First-principles data

HSE06 run on IrIn2 [I4/mcm, #140], (1 0 1) slab, 10.7 Å film (remark: doubtful: it includes the strain energy of another functional's geometry) finished: surface formation energy = 0.84 J m-2
r2SCAN run on ordered Hg0.4Zn0.6S0.8Se0.2 [Cm, #8], (0 1 0) slab, 5.9 Å film finished: E_vac − E_VBM = 6.03 eV